First-principles data

Q: What does a mean-field microkinetic model on rev-vdW-DF2 (worse than guessing on published processes) give for Ir thermal ALD (Ir(EtCp)(CHD)/purge/NH3/purge/H2/purge) on Ir(111) (doses: 10 Pa for 2 s then 100 Pa for 10 s then 100 Pa for 10 s, with 5 s purges, chd: 1,3-cyclohexadiene) (remark: this model missed its lab check; the model has no sink for the precursor's carbon, so any that stays limits growth; self-limited growth, with solid C favoured)?
A: The net growth per cycle (GPC) of Ir at 300 °C is 0.21 atoms/nm².

Q: What does r2SCAN give for an SnS-type monolayer of SnTe (at -4% biaxial strain, relaxed from a polar start) (remark: not checked against measurements)?
A: The armchair component of the 2D stress (tension taken as positive) is -2.10 N/m and the σ_2D along the zigzag direction (tensile > 0) is -2.99 N/m.

Task: estimate the r2SCAN result for a vacancy of O next to a vacancy of Si in α-quartz SiO2 (P3221) (charge 0) (remark: the pair came apart as it relaxed).
Answer: O Bader charge (one atom, 0.9 Å from the defect center) -1.59 e, Si Bader charge (one atom, 1.6 Å from the defect center) 3.21 e, O Bader charge (one atom, 2.3 Å from the defect center) -0.78 e, O Bader charge (one atom, 2.5 Å from the defect center) -1.60 e, Si Bader charge (one atom, 2.5 Å from the defect center) 3.21 e and Bader charge of one O atom 2.7 Å from the defect center (lower value of the 2 types at that distance) -1.61 e

Q: What does PBEsol give for the a fault with a vector of about [0.67 -0.33 0.16], which began as the Al-rich antiphase boundary on (1 1 1) with displacement vector 1/2[1 -1 1] in CsCl-type IrAl (remark: not checked against measurements; it slid to another displacement vector as it relaxed)?
A: The antiphase boundary energy at the chemical potential of elemental Al is -0.115 J/m^2.

Task: estimate the r2SCAN result for an In atom (neighbours O at 2.05, 2.05, 2.13, 2.33 and 2.34 Å; nearest metal Zn at 2.91 Å; 7.47 Å from the defect) at an O vacancy holding one H (charge 0; as H on metal; the missing O was bonded to 1 In, 1 Ga and 1 Zn; nearest metals Zn at 1.4 Å, Ga at 2.0 Å, In at 3.0 Å, In at 3.2 Å and Ga at 3.3 Å) in amorphous InGaZnO4 quenched at 270 K/ps (remark: not checked against measurements; a learned potential made the glass; it may ionize in a larger cell; this method's Ga and In couplings were 30 to 70% too small in two measured radicals; the isotropic part lacks core polarization; this form is never the stable one in HSE06).
Answer: A_iso(¹¹⁵In) 127 MHz, principal value of A(¹¹⁵In) with the smallest magnitude 125 MHz, intermediate-magnitude principal value of the ¹¹⁵In hyperfine tensor 125 MHz and ¹¹⁵In HFCC (largest-magnitude principal component) 132 MHz

Task: estimate the harmonic transition-state theory on RPBE//rev-vdW-DF2 result for the reaction Ru(acac)* + H* → Ru* + Hacac* on Ru(10-15) (Hacac: acetylacetone (enol), acac: acetylacetonate) (remark: the saddle is only one stage's, and another may be higher; DFT didn't follow the whole path).
Answer: common logarithm of the rate constant of the forward reaction in s⁻¹ per site, at 200 °C and unit coverages -5.6, common logarithm of the rate constant of the forward reaction in s⁻¹ per site, at 300 °C and unit coverages -2.3, common logarithm of the rate constant of the forward reaction in s⁻¹ per site, at 400 °C and unit coverages 0.1 and log10 of the reverse reaction rate per site in s⁻¹ at unit coverages and 300 °C 2.7

Q: What does PBEsol give for a 2-atom Pt cluster on the bare, p(2×2)-reconstructed Si(100) surface with buckled dimers (lowest-energy configuration found, surface reaction allowed) (remark: the same calculation in r2SCAN+rVV10 missed its lab check; it reacts with the surface, and a lower structure may well be missing; the program warned about an electronic state)?
A: The per-atom atomisation energy of the adsorbed cluster into gas-phase atoms, leaving the clean slab is 6.17 eV.

Task: estimate the r2SCAN+rVV10//rev-vdW-DF2 result for dissociation of adsorbed AlH2Cl into AlH2* and Cl* on Al-terminated Al3Ti(110) (remark: the same calculation in rev-vdW-DF2 missed its lab check).
Answer: ETS − EIS, with the adsorbed reactant as initial state 0.39 eV and energy of the activated complex relative to the reactant in the gas phase -1.75 eV

Q: What does DD-PBE0 on HSE06 geometries give for a vacancy of As in zinc-blende GaAs (F-43m) (charge +2, spin 1/2, about C3v symmetry, nucleus: Ga with 4 As at 2.45 to 2.49 Å, 3.84 Å from the atom with the most spin, mean of 6 alike) (remark: this charge is never the stable one)?
A: The spin-up minus spin-down electron count in the atom's Voronoi cell is 0.007 electrons.

Q: What does PBEsol give for Te-substituted anatase TiO2 (2 Te on Ti sites per 8 formula units) (P-1, one SQS, σij = 0, ideal anatase frame with a ≤ b) (remark: the same calculation in PBEsol on the r2SCAN+rVV10 structure missed its lab check)?
A: The high-frequency dielectric constant along a is 5.48, the relative permittivity at optical frequencies for E ∥ b is 6.13 and the clamped-ion dielectric constant in the c direction is 6.21.

Q: What does PBEsol give for Ni impurity at the bcc W Σ7 (321)[-111] symmetric tilt GB (area per solute atom of 0.94 nm²) (remark: only its sign in r2SCAN was checked against measurements)?
A: The Rice-Wang ΔW_sep per solute, most favorable free-surface site on either side of the fracture (< 0 embrittling) is -0.21 eV.

Q: What does r2SCAN+rVV10 give for wurtzite AlN doped with 16.7% Ga on the cation sites (zero stress, single Al40Ga8N48 SQS, lowest-energy unconstrained switching path found, 48 f.u. reversed)?
A: The V‡ per cation site is 21.50 Å^3, the c/a at the transition state is 1.627 and the calculated VBM–CBM gap (at the transition state) is 3.98 eV.

Q: What does r2SCAN+rVV10 give for a Cl atom (bonded to In; Cl-In 2.36 Å) of intact adsorbed InCl3 on amorphous Al2O3 with 7.2 OH groups/nm² (at a coverage of 0.90/nm²) (remark: one small patch, and a learned potential made the glass; the surface is metastable, as it has a lower form; a bond of the surface opens)?
A: The perpendicular height above the outermost heavy atom of the adsorbate-free substrate is 2.5 Å.

Task: estimate the harmonic transition-state theory on r2SCAN+rVV10//rev-vdW-DF2 result for dissociation of adsorbed HCO into CO* and H* on Si-terminated NbSi2(10-12) (remark: the same calculation in rev-vdW-DF2 missed its lab check on barriers; the surface itself rearranges).
Answer: log10 of the forward rate constant in s⁻¹ at 200 °C 1.9, log10 of the forward rate constant in s⁻¹ at 300 °C 3.9, log10 of the forward rate constant in s⁻¹ at 400 °C 5.4 and log10 of the reverse reaction rate per site in s⁻¹ at unit coverages and 300 °C -0.2

Q: What does CCSD(T)//ωB97X-D3(BJ) give for the gas-phase dissociative electron attachment e⁻ + GaHEt2 → GaHEt + C2H5⁻ (remark: not checked against measurements)?
A: The thermodynamic energy threshold E_thr at 0 K is 3.27 eV.

Task: estimate the optB88-vdW//rev-vdW-DF2 result for the elementary step CHNH2* → CNH2* + H* on the Ni-terminated (100) surface of δ-Ni2Si (axes b < a < c) (remark: the same calculation in rev-vdW-DF2 missed its lab check).
Answer: ETS − EIS, with the adsorbed reactant as initial state 0.83 eV

Q: What does HSE06 on r2SCAN geometries give for an O atom (bonded to 1 Ga and 2 Zn at 1.85 to 1.94 Å) in amorphous Ga-Zn oxide (Ga:Zn = 1:2) (defect-free, quenched sample 1) (remark: such values missed their lab check; a learned potential made the glass)?
A: The ¹⁷O NMR quadrupolar coupling parameter C_Q is 5.12 MHz.

Task: estimate the LAK on r2SCAN geometries result for a Ga atom (neighbours O at 1.81, 1.81 and 1.97 Å; H at 1.58 Å; nearest metal In at 2.91 Å; 1.58 Å from the defect) at an O vacancy holding one H (charge +1; as H on metal; the missing O was bonded to 1 In, 1 Ga and 1 Zn; nearest metals Ga at 2.0 Å, Zn at 2.0 Å, In at 2.2 Å, In at 3.2 Å and In at 3.3 Å) in amorphous In-Ga-Zn oxide (In:Ga:Zn = 4:2:3) (remark: such values missed their lab check; a learned potential made the glass; includes a lasting rearrangement of the glass).
Answer: ⁷¹Ga quadrupolar coupling constant C_Q 27.1 MHz and quadrupolar asymmetry parameter ηQ 0.48

Q: What does r2SCAN+rVV10 give for the reaction MoO2Cl2 → MoO2Cl* + Cl* at a full inhibitor layer of benzaldehyde (bound by benzaldehyde → C7H5O* + ½ H2; 2.0 per nm²) on bare molybdenum(110) (A = 1.54 nm² per cell) (remark: not checked against measurements; the inhibitors move aside, over an unknown barrier)?
A: The ΔE_rxn (separated reactants → adsorbed products) is -1.50 eV.

Task: estimate the optB88-vdW//r2SCAN+rVV10 result for the reaction [C6H5N]H* + Hf(NEtMe)4 → [C6H5N]Hf(NEtMe)3* + HNEtMe (Hf(NEtMe)4 = tetrakis(ethylmethylamido)hafnium) at a full inhibitor layer of aniline (bound by aniline + OH* → C6H6N* + H2O; 4.2 per nm²) on amorphous HfO2 with 6.7 OH/nm² (A = 1.19 nm² per cell) (remark: not checked against measurements; a higher saddle may lie on the way; an unconfirmed saddle; crowded by its periodic images; one patch of a glass that a learned potential made).
Answer: activation barrier relative to the adsorbed state 2.37 eV

Task: estimate the HSE06 result for N_O in amorphous In-Ga-Zn-O (In:Ga:Zn = 1:3:2) (in place of an O atom that had two Ga neighbors at 1.86 and 1.89 Å and one In neighbor at 2.19 Å) (remark: a learned potential made the glass; not checked against measurements, and a related check on crystals missed; one site in one model).
Answer: energy change on filling the oxygen vacancy from ½N2 (charge 0 before and -1 after, Fermi level at the conduction band edge, negative if favourable) -0.64 eV and energy change on filling the oxygen vacancy from ½N2 (charge +2 before and -1 after, Fermi level at the conduction band edge, negative if favourable) -1.57 eV

Q: What does optB88-vdW//rev-vdW-DF2 give for the reaction Pt(CH3)(CO)2* → Pt(CO)2* + CH3* on Si-terminated PtSi(011) (axes b < a < c) (remark: the same calculation in rev-vdW-DF2 missed its lab check)?
A: The ETS − EIS, with the adsorbed reactant as initial state is 0.16 eV.

Task: estimate the r2SCAN-D4//ωB97X-D3(BJ) result for the gas-phase dissociative ionization e⁻ + PFCl2 → PCl2⁺ + F + 2 e⁻ (remark: not checked against measurements).
Answer: thermodynamic energy threshold E_thr at 0 K 13.60 eV

Q: What does PBEsol ΔSCF on r2SCAN+rVV10 geometries give for a C atom (in C7H7O; bonded to H and 2 C; one of 5 alike) of reacted benzaldehyde (turned into C7H7O (with H from the slab, on Si)) on Si0.5Ge0.5(100)-(2×1), with one H on each dimer atom (coverage 0.82 per nm²) (remark: its lab check passed, but had no case like this; one random arrangement of the alloy; other products may be lower)?
A: The C 1s binding energy (referenced to the vacuum level of the adsorbate-free surface, calibrated to one measured line) is 289.25 eV.